DFT results

Formula  Space group  Method  Remark  Harmonic average of the effective mass of holes over crystal directions [m₀]
monoclinic Ga2Si2O7  C2/m  SCAN  -  1.627
monoclinic C7H6N2  P21  r2SCAN+D3(BJ)  doubtful  6.944
trigonal HfTi3Si2C6  P3m1  DFT (PBEsol)  doubtful  1.897
rhombohedral InSc2Al4N7  R3m  r2SCAN-L  -  0.778